crystal & space group & case & method & remark & result \\
\hline
Bi4Au2Ra & P4_2/mnm, tetragonal & (1 1 0) facet & DFT (r2SCAN) & - & adsorption energy of OH by r2SCAN -0.66 eV; adsorption energy of OOH by r2SCAN 2.67 eV; adsorption energy of OH less that of OOH by r2SCAN -3.334 eV \\
PdAu & R-3m & (01-12) surface & DFT (r2SCAN) & - & adsorption energy of OH by r2SCAN 0.69 eV; adsorption energy of OOH by r2SCAN 3.93 eV; adsorption energy of OH less that of OOH by r2SCAN -3.244 eV \\
InNi2Tb2 & Cmmm, orthorhombic & (0 1 0) facet & DFT (r2SCAN) & - & adsorption energy of OH by r2SCAN -1.96 eV; adsorption energy of Cl by r2SCAN -2.77 eV; adsorption energy of Cl less that of OH by r2SCAN -0.808 eV \\
AlB2-type TaB2 & P6/mmm, hexagonal & (10-11) facet & DFT (r2SCAN) & - & adsorption energy of OH by r2SCAN -0.62 eV; adsorption energy of OOH by r2SCAN 2.60 eV; adsorption energy of OH less that of OOH by r2SCAN -3.216 eV \\
Sn4SbTe3 & I4/mmm, tetragonal & (0 0 1) facet & DFT (r2SCAN) & - & adsorption energy of OH by r2SCAN 0.28 eV; adsorption energy of OOH by r2SCAN 3.80 eV; adsorption energy of OH less that of OOH by r2SCAN -3.517 eV \\
Bi4Au2Ba & P4_2/mnm, tetragonal & (1 1 0) facet & DFT (r2SCAN) & - & adsorption energy of OH by r2SCAN -0.04 eV; adsorption energy of OOH by r2SCAN 3.11 eV; adsorption energy of OH less that of OOH by r2SCAN -3.151 eV \\
Co3LiO6 & C2/m, monoclinic & (1 0 -1) facet, slab: large & DFT (r2SCAN) & - & adsorption energy of OH by r2SCAN 0.86 eV; adsorption energy of OOH by r2SCAN 3.93 eV; adsorption energy of OH less that of OOH by r2SCAN -3.079 eV \\
MnMoAs2 & P2_1/m, monoclinic & (1 0 -1) facet, slab: large & DFT (r2SCAN) & - & adsorption energy of OH by r2SCAN -1.366 eV \\
ordered Hf0.5Ti1.5As & I4mm, tetragonal & - & DFT (r2SCAN) & −2.84 eV on another face & adsorption energy of OH by r2SCAN -2.249 eV \\
Ga2Mg3Sr & C2/m, monoclinic & - & DFT (r2SCAN) & −1.67 eV and −2.12 eV on other faces & adsorption energy of OH by r2SCAN -1.63 eV \\
GaZrY & I4/mmm, tetragonal & (1 0 0) facet, slab: large & DFT (r2SCAN) & - & adsorption energy of OH by r2SCAN -2.884 eV \\
Cu4O3 & I4_1/amd, tetragonal & (1 1 2) facet & DFT (r2SCAN) & - & adsorption energy of OH by r2SCAN -0.23 eV; adsorption energy of OOH by r2SCAN 3.12 eV; adsorption energy of OH less that of OOH by r2SCAN -3.353 eV \\
Fe2Co4GaSi & R-3m & (11-20) surface & DFT (r2SCAN) & - & adsorption energy of OH by r2SCAN -0.79 eV; adsorption energy of Cl by r2SCAN -1.81 eV; adsorption energy of Cl less that of OH by r2SCAN -1.021 eV \\
Sc4SbS3 & R-3m & (01-18) surface, slab: large & DFT (r2SCAN) & - & adsorption energy of OH by r2SCAN -1.63 eV; adsorption energy of OOH by r2SCAN 1.89 eV; adsorption energy of OH less that of OOH by r2SCAN -3.52 eV \\
Ir2RuSi2 & P-3m1, trigonal & (01-11) facet & DFT (r2SCAN) & - & adsorption energy of OH by r2SCAN -1.20 eV \\
In3Ag2Sr & P6/mmm, hexagonal & (10-10) facet, slab: large & DFT (r2SCAN) & - & adsorption energy of OH by r2SCAN -1.55 eV \\
ZnNi5Fe4 & Pmmm, orthorhombic & (1 1 0) facet, slab: large & DFT (r2SCAN) & - & adsorption energy of OH by r2SCAN -1.01 eV \\
ordered Zr0.5Ti0.5N & P4/mmm, tetragonal & (1 1 0) facet & DFT (r2SCAN) & - & adsorption energy of OH by r2SCAN -1.793 eV \\
Pd4Mg3Sb & R-3m, rhombohedral & (0001) facet, slab: large & DFT (r2SCAN) & - & adsorption energy of OH by r2SCAN -0.54 eV; adsorption energy of OOH by r2SCAN 2.86 eV; adsorption energy of OH less that of OOH by r2SCAN -3.397 eV \\
Ga2Co4FeV & R-3m, rhombohedral & (11-20) facet & DFT (r2SCAN) & - & adsorption energy of OH by r2SCAN -1.45 eV; adsorption energy of Cl by r2SCAN -2.17 eV; adsorption energy of Cl less that of OH by r2SCAN -0.724 eV \\
Zn13Ni2 & P-1, triclinic & - & DFT (r2SCAN) & −0.65 eV on another face & adsorption energy of OH by r2SCAN -0.87 eV \\
perovskite TcCaO3 & - & (1 2 1) facet & DFT (r2SCAN) & - & adsorption energy of OH by r2SCAN -1.04 eV; adsorption energy of OOH by r2SCAN 2.41 eV; adsorption energy of OH less that of OOH by r2SCAN -3.446 eV \\
Cu3BaO4 & Cmmm, orthorhombic & (0 0 1) facet & DFT (r2SCAN) & - & adsorption energy of OH by r2SCAN 0.14 eV; adsorption energy of OOH by r2SCAN 3.51 eV; adsorption energy of OH less that of OOH by r2SCAN -3.376 eV \\
Pt3Sc2Sr & P4/mmm, tetragonal & (1 1 0) facet, slab: large & DFT (r2SCAN) & - & adsorption energy of OH by r2SCAN -1.90 eV; adsorption energy of OOH by r2SCAN 1.46 eV; adsorption energy of OH less that of OOH by r2SCAN -3.365 eV \\